Calculated properties

CoMo3 (R-3m)
functional: DFT (PBEsol)
remark: not the ground state
DOS within ~0.4 eV of EF: 1.226 states/eV per atom
maximum atom-resolved spin moment: 1.384 Bohr magnetons

HfZr₂TiN₄ (hafnium zirconium titanium nitride) (Cmmm)
functional: DFT (PBE)
DOS within ~0.4 eV of EF: 0.376 states/eV per atom